rev-vdW-DF2 run on Ti(NH2)(HI)I(a) → Ti(NH2)I(a) + HI(a), TiN(100), N/Ti termination finished: Ti-I distance in the transition state (breaking bond) = 3.47 Å, magnitude of the transition state's imaginary frequency (rigid slab) = 26 cm-1, net Bader charge on the adsorbate in the transition state = -0.17 e, zero-point correction to the forward barrier = 0.00 eV
PBEsol on HSE06 geometries run on (001)Si/SiO2 structure, Si dangling bond (backed by three O) with added F (charge 0; 2.9 Å into the amorphous SiO2 from the interface; nearest its centre are F at 0.8 Å, Si at 0.8 Å and O at 2.0 Å) in a stack (remark: atoms' shifts narrowly missed their lab check; one small model of the interface) finished: initial-state Si 2p binding-energy shift caused by the defect (one atom 0.8 Å from the defect's centre) = 0.80 eV, initial-state O 1s binding-energy shift caused by the defect (mean over 2 atoms 2.0 Å from the defect's centre, the lower in value of 2 sorts there) = 0.23 eV, initial-state O 1s binding-energy shift caused by the defect (one atom 2.0 Å from the defect's centre, the higher in value of 2 sorts there) = 0.28 eV, initial-state Si 2p binding-energy shift caused by the defect (one atom 3.4 Å from the defect's centre) = 0.12 eV, initial-state O 1s binding-energy shift caused by the defect (one atom 3.4 Å from the defect's centre) = 0.13 eV, initial-state Si 2p binding-energy shift caused by the defect (one atom 3.5 Å from the defect's centre) = 0.12 eV
ωB97M-V//ωB97X-D3(BJ) run on gas-phase dissociation Si(nPr)(OMe)2⁻ → Si(nPr)(OMe)⁻ + OCH3 (remark: not checked against measurements) finished: dissociation energy at 0 K = 4.41 eV
rev-vdW-DF2 on r2SCAN+rVV10 geometries run on isolated Ga atom on free-standing monolayer 1H-MoS2 containing a tilt grain boundary of misorientation angle 21.8° made of 5- and 7-membered rings with Mo-Mo homoelemental bonds (remark: not checked against measurements; assumes that the spin changes freely; leaving the opening costs more) finished: barrier to pass through the sheet from where it lands = 0.58 eV
RPBE ΔSCF on r2SCAN+rVV10 geometries run on Mo(110), with half a layer of O in threefold hollows (2×1), Cl atom (in Cl3Hf; bonded to Hf, and to Mo of the surface) of reacted HfCl4 (split into Cl3Hf (on Mo and O) and Cl (on Mo)), coverage 0.89 per nm² (remark: its lab check passed, but had no case like this; other products may be lower) finished: core-level Cl 2p3/2 binding energy (from the Fermi level, calibrated to one measured line) = 199.06 eV
HSE06 run on an N vacancy near the interface of pseudomorphic Al0.25Ga0.75N on GaN(0001), 0.9 Å into the GaN from interface 2, the N face, (000-1), of GaN against Al0.25Ga0.75N, at a site bonded to 1 Al + 3 Ga (remark: one site in one model; a metastable level; this method missed its lab check) finished: transition level above valence band of Al0.25Ga0.75N (+2/+1) = 0.64 eV, transition level below conduction band of Al0.25Ga0.75N (+2/+1) = 3.08 eV
r2SCAN run on amorphous InGaZnO4 of low density (4.75 g/cm³), O atom (bonded to 1 In, 1 Ga and 1 Zn; to 3 In and 1 Zn without the defect; 3.37 Å from the defect) at interstitial H (charge -1; as a hydroxyl; nearest metals Zn at 2.3 Å, In at 2.6 Å, In at 2.7 Å, In at 2.8 Å and Ga at 2.9 Å) (remark: such values missed their lab check; a learned potential made the glass; metals trap two of the electrons, and in HSE06 such forms are almost never as stable as charge +1; includes a lasting rearrangement of the glass) finished: quadrupole coupling C_Q of ¹⁷O = -5.17 MHz, field-gradient asymmetry η = 0.71
r2SCAN-D4//ωB97X-D3(BJ) run on the gas-phase dissociative electron attachment e⁻ + ZrF4(OMe2) → ZrF3(OMe2) + F⁻ (remark: not checked against measurements) finished: thermochemical threshold energy at 0 K = 3.47 eV